Relaxed structures from a DFT study of InAlP2 (P-4m2) with Zn on 6.25% of the Al sites (6.8×10²⁰ cm⁻³); ordered alloy, periodic array of neutral dopants, at the undoped r2SCAN lattice

They can include metastable forms, forms that only their symmetry keeps from distorting, and reference structures, such as a clean host or a free molecule. Many lattices were held, and may come from another functional.

A doped cell (15 Al, 16 In, 32 P and 1 Zn atoms), relaxed in r2SCAN on the undoped crystal's lattice:
64
Lattice="0 0 -11.3876 8.0328 8.0328 5.6938 8.0328 -8.0328 -5.6938" pbc="T T T"
P 8.028 -6.021 -15.517
Al 6.034 -6.02 -14.248
P 6.03 -4.015 -12.934
P 10.042 -4.003 -12.944
In 4.021 -4.007 -11.385
In 8.057 -4.007 -11.395
In 12.025 -4.006 -11.394
P 8.034 -6.021 -9.839
P 4.012 -1.998 -9.834
P 8.029 -2.002 -9.827
P 12.051 -2.001 -9.826
P 4.03 2.012 -9.829
P 8.041 2.012 -9.833
P 12.043 2.012 -9.832
Al 6.019 2.012 -8.555
Al 6.026 -6.021 -8.542
Al 10.04 -6.021 -8.538
Al 2.008 -1.997 -8.52
Al 6.018 -1.999 -8.538
Al 10.04 -2.008 -8.534
Al 14.062 -1.998 -8.538
Zn 2.021 2.015 -8.538
Al 10.041 2.012 -8.537
P 2.008 -0.003 -7.251
P 6.021 -4.009 -7.249
P 10.04 -4.015 -7.237
P 6.017 0.008 -7.242
P 10.04 0.004 -7.24
P 14.062 0.008 -7.242
P 6.018 4.017 -7.241
P 10.04 4.02 -7.24
In 8.025 -8.005 -5.679
In 4.016 -4.013 -5.691
In 8.025 -4.039 -5.68
In 0.024 -0.003 -5.702
In 3.991 -0.004 -5.701
In 8.025 -0.004 -5.692
In 12.054 -0.003 -5.692
In 8.026 4.025 -5.692
P 4.02 -2.007 -4.132
P 8.036 -2.01 -4.141
P 12.045 -2.01 -4.141
P 4.014 2.012 -4.146
P 8.032 2.011 -4.144
P 12.048 2.012 -4.143
P 8.036 6.033 -4.14
Al 2.008 -2.002 -2.84
Al 6.031 -2.011 -2.844
Al 10.04 -2.012 -2.828
Al 14.051 -2.01 -2.844
Al 6.021 2.012 -2.849
Al 10.04 2.011 -2.847
P 6.028 0.002 -1.557
P 10.04 0.011 -1.551
P 14.054 0.002 -1.556
P 6.026 4.024 -1.557
P 10.04 4.012 -1.55
P 2.007 0.006 -1.543
In 4.023 0.027 0.011
In 8.032 0.002 0.002
In 12.049 0.003 0.002
In 4.023 3.997 0.012
In 8.031 4.021 0.002
P 8.029 6.026 1.561
